First-principles data

Bi2BaAs in C2/m
functional: r2SCAN
average volume per atom: 35 Å³/atom

Co3Fe13 in P4/mmm, neutral vacant Co site (Va_Co) (site 3 of 3), 32-site supercell
functional: r²SCAN+rVV10
density of states within about 0.4 eV of the Fermi energy: 0.558 states/eV per atom
DOS spin polarization near E_F: -51.18 %
total spin moment m_s of the cell: 78.58 μ_B
maximum site-projected spin moment: 2.945 μ_B

MgLi2I4 in Cmmm, Se substitutional on I (Se_I) (5-fold site), 1 in every 16 substituted
functional: LDA
total spin moment m_s of the cell: 1 μ_B
maximum site-projected spin moment: 0.625 μ_B

Zr4InGe in P4/mcc, Cd substituting for In, 25% Cd
functional: LDA
density of states within about 0.4 eV of the Fermi energy: 0.958 states/eV per atom

InSiS3 in P-31m, nanosheet, 2-layer slab
functional: LDA
electron affinity (EA): 4.7 eV

Ni10PdCo in Imm2
functional: r2SCAN
a-axis lattice constant: 2.502 Å
b-axis lattice constant: 8.182 Å
lattice parameter c: 12.86 Å

FeMnSi in P-62m, (10-10) surface plane, 21.8 Å thick
functional: r2SCAN
workfunction: 4.4 eV

ordered Ta0.5Nb0.5Mo0.5W0.5Se4 in Pm
functional: rev-vdW-DF2
density of states within about 0.4 eV of the Fermi energy: 0.406 states/eV per atom
formation energy referenced to the Pm phases of Nb2MoWSe8 and Ta2MoWSe8: -0.671 meV atom⁻¹

VO2 in I4/m, (100) surface, 15.0 Å film
functional: r2SCAN
workfunction: 6.0 eV
measured: VO2 (P21/c): work function = 4.81 eV

Al6GaP6As in R3m, neutral F in an interstitial position (F_i), pure-element reservoirs, 42-atom supercell
functional: LDA
remark: doubtful: it includes the strain energy of another functional's geometry
ΔE_f: -2.5 eV

ilmenite-type zinc metasilicate, Co substitutional on Zn (Co_Zn), 1 in every 8 substituted
functional: r2SCAN
ΔE_sub: 1.0 eV

ordered In0.4Al0.6Sb in Imm2, (100) surface plane, 8.9 Å thick
functional: rev-vdW-DF2
remark: doubtful: it includes the strain energy of another functional's geometry
surface energy per unit area: 0.6 J/m²

ordered Sr0.5Ca0.5PdP in Pmm2
functional: HSE06
density of states within about 0.4 eV of the Fermi energy: 0.359 states/eV per atom
highest zone-center phonon frequency of the computed cell: 337.9 cm⁻¹
ν_H: 0.319
speed of sound (longitudinal, polycrystalline): 4.899 km s⁻¹
polycrystalline transverse sound velocity: 2.527 km s⁻¹
elastic Debye temperature θ_D: 305.2 K

Cu2GeSTe2 in Cm, neutral vacant Ge site (Va_Ge), 30-site supercell
functional: HSE06
density of states within about 0.4 eV of the Fermi energy: 0.325 states/eV per atom

K2As3 in Fmmm, neutral As vacancy (site 1 of 2), 30-atom cell
functional: vdW-DF-cx
total spin moment m_s of the cell: 1 μ_B
maximum site-projected spin moment: 0.260 μ_B

Mg4Pt5Al in P4/mmm, (101) surface, 8.6 Å film
functional: PBEsol
surface energy per unit area: 1.9 J/m²

MnBaP in P4/nmm, S substitutional on P (S_P), 1 in every 8 substituted
functional: PBEsol
a-axis lattice constant: 3.764 Å
lattice parameter c: 10.14 Å
average bond length at the dopant site (4 nearest neighbors): 2.245 Å
volumetric strain based on volume per atom: -0.580 %

Pd5VAs in P4/mmm, neutral vacant Pd site (Va_Pd) (12-fold site), pure-element reservoirs, 28-atom supercell
functional: SevenNet-l3i5 (machine-learned potential)
ΔE_f: 1.6 eV

IrCa2Sr in Cmcm, (001) surface plane, 18.4 Å thick
functional: r2SCAN
surface energy per unit area: 0.5 J/m²

Rh2MoO6 in P42/mnm, (001) surface, 4.5 Å film
functional: PBEsol+DMFT
largest screened d-shell local moment in the paramagnetic phase: 0.050 μ_B
maximum instantaneous local moment of a d shell: 1.554 μ_B

Ga2Cu2NiPdZr2 in P-4m2, neutral vacant Ni site (Va_Ni), pure-element reservoirs, 32-atom supercell
functional: HSE06
remark: doubtful: it includes the strain energy of another functional's geometry
ΔE_f: 1.3 eV

B5P2AsSb2 in C2, (100) surface, 7.7 Å film
functional: r2SCAN
electron affinity (EA): 4.5 eV

LiScPb2O6 in R3
functional: HSE06
calculated HOMO-LUMO energy gap ΔE_HL: 2.260 eV

Nb14FePt in P4/mmm, neutral Nb vacancy (site 3 of 5), 32-atom cell, from the pure elements
functional: HSE06
remark: doubtful: it includes the strain energy of another functional's geometry
ΔE_f: 1.9 eV